Calculated properties

With DFT (PBEsol), we obtain for BaTiO<sub>3</sub> (perovskite, 8 f.u. cell, 1 Sr in place of Ba, 1 Zr in place of Ti) (one stress-free SQS supercell, R3m symmetry, a<sub>pc</sub> ≤ b<sub>pc</sub> ≤ c<sub>pc</sub>) (remark: not checked against measurements; the cell is polar, so this may be a frozen ferroelectric's response; includes local shifts around the defects) an ionic polarization from formal charges of 21.6 μC/cm². With rev-vdW-DF2, we obtain for RhF* → Rh* + F* on Zn-precovered Rh(111) (11.9 Zn/nm²) (slab cell with a surface area of 1.01 nm²) (remark: this method missed its lab check on clean surfaces' barriers; the surface itself rearranges; the layer rearranges into a higher form than its reference, and a lower one may exist) a reverse activation barrier from the separately adsorbed products of 0.29 eV. With HSE06-D3(BJ)//r2SCAN+rVV10 with a CCSD(T) cluster correction, we obtain for the reaction O-H* + SiH3(NiPr2) → O-SiH3* + HNiPr2 (first ligand exchange) on dried amorphous SiO2, with strained, exposed Si and 1.4 free OH per nm² (A<sub>cell</sub> = 1.45 nm²) (remark: r2SCAN+rVV10 missed its lab check on barriers; one patch of a glass that a learned potential made) a transition-state energy (relative to the separated reactants) of -0.62 eV, a reverse barrier (from the adsorbed products) of 0.98 eV and an overall barrier (largest rise from any state to a later one, desorption included) of 0.70 eV. Calculations on a Si vacancy near the interface of Si2N2O on Si(001) (3.5 Å into the Si from interface 1) with TASK (remark: one site in one model; one charge is only metastable; a nearby site is lower; a lower state of another sort isn't counted; a broken-symmetry spin state; the same calculation in HSE06 missed its lab check) yield a transition level above valence band of Si (+2/+1) of -0.61 eV. Calculations on RuSi (Pm-3m, No. 221) (uniaxial tension along [111] superimposed on a constant hydrostatic pressure of 4 GPa, other stress components relaxed, stress and strain relative to the hydrostatic state) with r2SCAN meta-GGA yield a transverse strain (perpendicular to the load and to [1-10], at 1% tensile strain) of -0.4 %, a transverse strain (perpendicular to the load and to [1-10], at 2.5% tensile strain) of -0.8 %, a transverse strain (perpendicular to the load and to [1-10], at 5% tensile strain) of -1.6 % and a transverse strain (perpendicular to the load and to [1-10], at 7.5% tensile strain) of -2.2 %. With r2SCAN meta-GGA, we obtain for H interstitial in amorphous In-Zn-O (In:Zn = 1:2) (remark: a learned potential made the glass; the activation energy is too high, to judge by measurements) a standard deviation over samples of the long-range migration barrier from the deepest site (charge +1) of 0.17 eV. Calculations on a pair made of Si incorporated on the Ga sublattice and Fe incorporated on the Ga sublattice in wurtzite GaN (P6<sub>3</sub>mc, No. 186) (charge +1, spin 5/2, about C1 symmetry, nucleus: Ga with 4 N at 1.95 Å, 3.2 Å from the atom with the most spin) with DD-PBE0 on HSE06 geometries yield a quadrupole coupling eQVzz/h of ⁶⁹Ga of -2.08 MHz and a net spin on the atom (in its Voronoi cell) of 0.011 electrons. Calculations on Ag (Fm-3m, No. 225) (pure shear stress on the (110) plane in the [001] direction) with r2SCAN meta-GGA (remark: past the first instability in r2SCAN) yield a lowest phonon frequency (over a small supercell's wavevectors without the translations, negative if imaginary, at 17.5% shear strain) of -0.06 THz and a lowest phonon frequency (over a small supercell's wavevectors without the translations, negative if imaginary, at 21% shear strain) of -0.92 THz. With HSE06 on r2SCAN geometries, we obtain for an O atom (bonded to 4 Ga; to 3 Ga without the defect; 3.07 Å from the defect) at an O vacancy (charge 0; the missing O was bonded to 3 Ga and 1 Zn; nearest metals Ga at 1.6 Å, Ga at 1.8 Å, Ga at 2.1 Å, Zn at 2.7 Å and Ga at 3.5 Å) in a-GaZnO (Ga:Zn = 5:1) (remark: such values missed their lab check; a learned potential made the glass; the sign means little, as η is near 1) a quadrupole coupling C_Q of ¹⁷O of 2.52 MHz. Calculations on the gas-phase protolysis Si(CH3)3(N(CH3)2) + CH3C(O)OH → Si(CH3)2(N(CH3)2)(OC(CH3)(O)) + CH4 with PBE0-D3(BJ)//ωB97X-D3(BJ) (remark: the same calculation in ωB97M-V missed its lab check on activation energies) yield an activation enthalpy at 298 K (from separated reactants, singlet path) of 142.2 kJ/mol. With PBEsol ΔSCF on r2SCAN geometries, we obtain for an O atom (bonded to 2 Ta at 1.88 to 1.97 Å with an angle of 138°; 2.5 Å from the defect's centre; 4.1 Å into the amorphous Ta2O5 from the electrode's outer plane) at interstitial O (1.8 Å into the amorphous Ta2O5 from the electrode's outer plane) in a stack of amorphous Ta2O5 between TiN(001) electrodes with 5.2 more O per nm² (remark: atoms' shifts narrowly missed their lab check; one small model of the interface; includes a wider rearrangement of the stack; the shift's zero is unsure by a few tenths of an eV) a core-level O 1s binding-energy shift (relative to the mean line 3 to 5.5 Å from the metal in the amorphous Ta2O5 without the defect) of -0.22 eV, an initial-state part of the O 1s shift (relative to the mean line 3 to 5.5 Å from the metal in the amorphous Ta2O5 without the defect) of -0.07 eV and a final-state (screening) part of the O 1s shift (relative to the mean line 3 to 5.5 Å from the metal in the amorphous Ta2O5 without the defect) of -0.15 eV. Calculations on the reaction SiH2Cl2* → SiHCl2* + H* on Si-terminated MnP-type RhSi(011) (axes b < a < c) precovered with 4.4 PF3 per nm² (slab cell with a surface area of 1.58 nm²) with harmonic transition-state theory on RPBE//rev-vdW-DF2 (remark: the reactant is unbound in this method, so this means little) yield a log10 of the forward rate constant in s⁻¹ (200 °C) of -4.7, a log10 of the forward rate constant in s⁻¹ (300 °C) of -2.0 and a log10 of the forward rate constant in s⁻¹ (400 °C) of -0.1. With r2SCAN meta-GGA, we obtain for an added Cd atom in CHf (Fm-3m, No. 225) (on a C site, having kicked out the C atom) a Bader charge of Cd of -0.41 e, a magnetic moment of Cd of 0 μB, a relaxation volume of 23.8 Å³, a shortest Cd-C distance of 2.26 Å and a shortest Cd-Hf distance of 2.56 Å. Calculations on the aqueous cleavage of the Si-Si bond of SiH(SiH3)F-SiH3 (a cluster model of silicon) by water (helped by NH3) (3 further explicit waters, etchant at 1 mol/L, associative path) with ωB97M-V/C-PCM//B3LYP-D4 (remark: this method missed its lab check) yield a Gibbs energy barrier at 25 °C (largest rise from the reactants or any minimum reached first) of 50.9 kJ/mol and a log10 of the Eyring rate per bond in s⁻¹ (25 °C, 1 mol/L of etchant) of 3.9. With HISS, we obtain for interstitial O in HfZrO4 (Pc) (net spin 1 μB at charge -1 and 0 μB at charge -2) (remark: one charge is never the lowest (negative U); the host also self-traps holes; such values missed their lab check) a vertical emission energy if radiative (hole capture at charge -2) of 0.55 eV and a vertical photoionization energy (hole release from charge -1) of 4.26 eV. With rev-vdW-DF2, we obtain for the band of the twist of NH2 bonded to Hf and Si (mixed with the rock of NH2 bonded to Hf and Si; the lower in wavenumber of 2 such; one mode per cell) at the reacting site after the step N-H* + N-HfCl3* → (N)2HfCl2* + HCl (earlier: HfCl4 binds at N-H and loses Cl as HCl) on β-Si<sub>3</sub>N<sub>4</sub>(0001) with 6.0 NH<sub>2</sub>/nm² and 6.0 NH/nm² (1.5 nm² per periodic cell) (remark: such values missed their lab check in r2SCAN+rVV10; the product may have lower forms) a harmonic wavenumber of 844 cm-1. With r2SCAN meta-GGA, we obtain for a pair made of an O interstitial defect and substitutional In in diamond cubic Si (μ<sub>tot</sub>(q = +1) = 0 μB, μ<sub>tot</sub>(q = 0) = 1 μB) (remark: one charge would lose its carrier to a band) a mass-weighted displacement ΔQ between the charge states (+1/0) of 2.61 amu^½ Å and a largest displacement of an atom between the charge states (+1/0) of 0.21 Å. Calculations on a bilayer of PtSSe (S-Pt-Se from the bottom) on PtS2 in AbC AcB stacking (sites lettered from the bottom, anions in capitals, strained to a common lattice) with r2SCAN+rVV10 (remark: not checked against measurements) yield a valence band maximum relative to the vacuum above (at 0.25 of the way from Γ to K) of -5.301 eV, a share of the valence band maximum on layer 1 from the bottom of 47 %, a share of the valence band maximum on layer 2 from the bottom of 53 %, a conduction band minimum relative to the vacuum above (at 0.75 of the way from Γ to K) of -4.213 eV, a share of the conduction band minimum on layer 1 from the bottom of 12 % and a share of the conduction band minimum on layer 2 from the bottom of 88 %. Calculations on substitutional Ti on the Al site at a pure-edge threading dislocation (b = a) in AlN (P6<sub>3</sub>mc, No. 186) (Burgers vector 1/3⟨11-20⟩, line along [0001], glide plane (1-100), core structure: 4 ring, one defect per 10.0 Å of line) with dielectric-dependent r2SCAN hybrid on r2SCAN geometries (remark: the same calculation in r2SCAN missed its lab check in Si; the clean core has a lower form, which was corrected for) yield a binding energy to the dislocation (positive if they attract, Fermi level at mid-gap, charge 0 at the core and +1 in the bulk) of 1.56 eV. Calculations on Mo incorporated on the Si sublattice where Si-terminated CoSi<sub>2</sub>(111) meets N-terminated WC-type TaN(0001) in a coincidence lattice (interfacial solute density of one atom per 0.86 nm², 7:12 surface cells in coincidence at 10.9°, TaN side strained by -2.2% and -2.2%) with RPBE (remark: the same calculation in r2SCAN missed its lab check; an idealized interface, with no sites tried inside the TaN; a lower structure may exist; the clean interface may be only metastable; the conductor would break within itself first; the fracture surfaces are metastable) yield a Rice-Wang change in the work of separation per solute atom (negative if embrittling) (solute on the TaN fracture surface) of 0.26 eV. Calculations on a surface O atom (bonded to 3 In, and to Sn of the adsorbate; 0.6 Å below the adsorbate-free surface's top heavy atom) beside the adsorbed product of the step O-Sn(NMe2)3* + H2O → O-Sn(NMe2)2(OH)* + HNMe2 (earlier: Sn(NMe2)4 binds at O-H and loses NMe2 as HNMe2) on hydroxylated bixbyite In2O3(111), with 3.4 bridging OH per nm² (coverage 0.56 per nm²) with PBEsol ΔSCF on r2SCAN+rVV10 geometries (remark: its lab check passed, but had no case like this; the product may have lower forms) yield a core-level O 1s binding energy (from the vacuum level of the adsorbate-free surface, calibrated to one measured line) of 534.15 eV and a core-level O 1s binding-energy shift (relative to the substrate's own line) of 0.09 eV. Calculations on diffusion of interstitial Au in cassiterite (O<sub>2</sub>Sn) (path: the lowest for long-range travel along one line, charge +1) with DFT (PBEsol) (remark: not checked against measurements) yield a lowest principal value of the saddle's elastic dipole less the ground state's orientation average (positive if it expands the crystal) of -3.9 eV, a middle principal value of the saddle's elastic dipole less the ground state's orientation average (positive if it expands the crystal) of -3.9 eV and a highest principal value of the saddle's elastic dipole less the ground state's orientation average (positive if it expands the crystal) of -1.4 eV. Calculations on an ordered monolayer of the sulfonic acid C18H38O3S (R-SO3H → RSO3* + H*, R = octadecyl, H* on a surface anion) on clean rutile GeO<sub>2</sub>(110) (packing density 3.74 molecules/nm², 2 per supercell) with optB88-vdW on rev-vdW-DF2 geometries (remark: not checked against measurements; sensitive to the slab's thickness) yield a reaction energy per molecule (from the uncoated surface and the gas, negative if favourable) of -4.11 eV. With ωB97X-D3(BJ), we obtain for the gas-phase protolysis Ru(CH2CHCH2)2(cod) + HI → Ru(CH2CHCH2)(cod)I + CH3CHCH2 (cod: 1,5-cyclooctadiene) a Ru-C distance (reacting bond in the first reactant) of 2.17 Å, a Ru-C Mayer bond order (reacting bond in the first reactant) of 1.85, a Hirshfeld charge on the Ru in the first reactant of 0.40 e, a H-I distance (reacting bond in the second reactant) of 1.61 Å and a H-I Mayer bond order (reacting bond in the second reactant) of 0.99.